compound	system	functional	remark	result
one Sn atom on free-standing pristine monolayer InSe	-	HSE06+rVV10 on r2SCAN+rVV10 geometries	not checked against measurements	through-plane migration barrier across the sheet from the landing site 1.41 eV
a-SiO2 with an OH site density of 4.1 sites/nm²	tetrakis(dimethylamido)titanium adsorbed on a full inhibitor layer of acetic acid (bound by AcOH + OH* → C2H3O2* + H2O; 3.4 per nm²), 10 Pa gas pressure, 1.45 nm² cell	transition-state theory on optB88-vdW//r2SCAN+rVV10	not checked against measurements; one patch of a glass that a learned potential made; the slab has a lower form; with estimated vibrations	base-10 logarithm of the equilibrium fractional coverage of the intact adsorbate at 250 °C, without reactions -6.3
transition state of the gas-phase abstraction Ir(EtCp)(chd) + OH → Ir(cyclo[C(CHCH3)CHCHCHCH])(chd) + H2O	doublet path; chd: 1,3-cyclohexadiene	ωB97X-D3(BJ)	-	distance between the C and H atoms of the bond being broken 1.18 Å; Mayer bond order of the breaking C–H bond 0.74; bond-forming O···H distance 1.42 Å; Mayer bond order of the forming O-H bond 0.29
non-crystalline InGaZnO4	Zn atom (bonded to 4 O at 1.93 to 2.18 Å), pristine, quenched model 1	r2SCAN with semicore states	such values missed their lab check; a learned potential made the glass	⁶⁷Zn quadrupolar coupling constant C_Q 24.6 MHz
single Al_ad on clean NiSi(010) (standard Pnma setting, b shorter than a and c)	-	r2SCAN+rVV10	this method missed its lab check on metal adatoms; the thin slab distorts; the surface is metastable, as it has a lower form	atomic adsorption energy with respect to the isolated atom (negative means binding) -4.513 eV
Nb in place of one Ni atom 0.7 Å below the Si-terminated NiSi2(111) surface	-	r2SCAN+rVV10 on rescaled rev-vdW-DF2 geometries	the same calculation in rev-vdW-DF2 missed its lab check on pure metals	substitution energy ΔE_sub (Nb source: solid Nb, Ni sink: bulk ferromagnetic Ni) 1.64 eV
amorphous Si3N4 film surface with NH2 and NH site densities of 4.3 and 4.3 nm⁻², respectively	reaction N-H* + HfI4 → N-HfI3* + HI at a full inhibitor layer of acetylacetone (enol) (bound by Hacac + NH2* → C5H7O2* + NH3; 3.4 per nm²), 10 Pa gas pressure, 1.16 nm² cell	transition-state theory on optB88-vdW//r2SCAN+rVV10	not checked against measurements; from a constrained structure, not a true saddle; its edge-sharing tetrahedra may be unusually reactive; one patch of a glass that a learned potential made; other bonds change too; the final products' energy is unknown; the slab has a lower form; with estimated vibrations	lg(r_net / s⁻¹) per site, competing pathways excluded, T = 150 °C -54.3; lg(r_net / s⁻¹) per site, competing pathways excluded, T = 250 °C -42.8; lg(r_net / s⁻¹) per site, competing pathways excluded, T = 350 °C -36.4
gaseous IF	name: iodine monofluoride	binary-encounter-Bethe (BEB) theory on Hartree-Fock orbitals with an ωB97M-V threshold	not checked against measurements	peak value of the total electron ionisation cross-section Q_ion 5.78 Å²; position of the maximum in the electron ionisation cross-section 69 eV
gas-phase DI process e⁻ + CH2(SiCl3)2 → SiCl3CH2⁺ + SiCl3 + 2e⁻ accompanied by isomerization of the fragment ion	parent molecule: bis(trichlorosilyl)methane	B2GP-PLYP-D3(BJ)//ωB97X-D3(BJ)	not checked against measurements	thermochemical threshold at 0 K 12.57 eV
clean Ru(0001)	C atom (in C9H10O3Ru; bonded to 3 C, and to Ru of the surface) of reacted tricarbonyl(2,3-dimethylbutadiene)ruthenium (split into C8H10O2Ru (on Ru) and CO (on Ru)), adsorbate coverage of 0.99 per nm²	RPBE ΔSCF on r2SCAN+rVV10 geometries	its lab check passed, but had no case like this; other products may be lower	C 1s binding energy (referenced to the Fermi level, calibrated to one measured line) 284.36 eV
1L WSSe (Se-W-S, Se side down) on 1L MoSe2 in the AbA CbC configuration	stacking sequence read from the bottom up, capital letters denote anions, lattice-matched by strain	HSE06 on r2SCAN+rVV10 geometries	not checked against measurements	calculated energy band gap 1.76 eV
gas-phase reaction TeCl(NEtMe) → TeCl + NEtMe	-	ωB97M-V//PBE0-D3(BJ)	not checked against measurements; spin-orbit coupling is treated only roughly	bond dissociation enthalpy (BDE) at 298 K 186.8 kJ/mol; reaction Gibbs free energy at 298 K and 1 bar 136 kJ/mol; reaction Gibbs free energy at 500 K and 1 bar 101 kJ/mol; reaction Gibbs free energy at 700 K and 1 bar 67 kJ/mol
gaseous GaCl(NMe2)2	name: chlorobis(dimethylamido)gallium	B2GP-PLYP-D3(BJ)//ωB97X-D3(BJ)	-	vertical IE 7.94 eV
the gas-phase ligand exchange ScCl3 + SiH(CH3)3 → ScHCl2 + SiCl(CH3)3	-	ωB97M-V//ωB97X-D3(BJ)	not checked against measurements	ΔH of reaction at 298 K 98.5 kJ/mol; reaction free energy ΔG at 100 °C and 1 bar 94.3 kJ/mol; reaction free energy ΔG at 200 °C and 1 bar 92.6 kJ/mol; reaction free energy ΔG at 300 °C and 1 bar 90.7 kJ/mol; reaction free energy ΔG at 400 °C and 1 bar 88.6 kJ/mol
one Na atom on free-standing monolayer h-BN with a single N vacancy	where it lands from below	r2SCAN+rVV10	this method missed its lab check	out-of-plane position relative to the sheet center plane -2.30 Å
the reaction cyclo[C(CH2CH3)CH2CH2CH2CH2CH2]* → cyclo[C(CH2CH3)CH2CH2CH2CH2CH]* + H* on Mo(111)	-	harmonic transition-state theory on r2SCAN+rVV10//rev-vdW-DF2	the same calculation in rev-vdW-DF2 missed its lab check on barriers	log10 of the rate constant of the forward reaction in s⁻¹ at 200 °C 11.0; log10 of the rate constant of the forward reaction in s⁻¹ at 300 °C 11.3; log10 of the rate constant of the forward reaction in s⁻¹ at 400 °C 11.5; common logarithm of the rate constant of the back reaction in s⁻¹ per site, at 300 °C and unit coverages 4.9